{"compound": "tetragonal Ti3PbO7", "space_group": "I-4m2", "method": "r2SCANh", "net moment [μB/atom]": 0.00}
{"compound": "tetragonal GaLiGe2N4", "space_group": "I-4", "method": "HSE06", "net moment [μB/atom]": 0.00}
{"compound": "rhombohedral PbGeSe2", "space_group": "R3m", "method": "r2SCAN+rVV10", "net moment [μB/atom]": 0.00}
{"compound": "rhombohedral SiS2", "space_group": "R3m", "method": "rev-vdW-DF2", "net moment [μB/atom]": 0.00}
{"compound": "hexagonal YCl2", "space_group": "P63/mmc", "method": "PBEsol", "remark": "the magnetic order is undecided", "net moment [μB/atom]": 0.00}
{"compound": "monoclinic AlInZnO4", "space_group": "P2/m", "method": "r2SCAN", "net moment [μB/atom]": 0.00}
{"compound": "orthorhombic Lu2Ge2O7", "space_group": "Fdd2", "method": "r2SCANh", "net moment [μB/atom]": 0.00}
{"compound": "tetragonal WSi2", "method": "r2SCAN+rVV10", "net moment [μB/atom]": 0.00}